First-principles data

Ag diffusion along the coincidence interface of Cu(111) with Ta-terminated trigonal Ta2N(0001), 13:9 lattice match, 13.9° rotation, strains of -1.2% and -1.2% in Ta2N by RPBE (remark: the same calculation in r2SCAN missed its lab check; an idealized interface) -> migration barrier of the pair of substitutional Ag and a vacancy on Cu sites (along [-101]) 1.13 eV, migration barrier of the pair of substitutional Ag and a vacancy on Cu sites (along [1-21]) 1.13 eV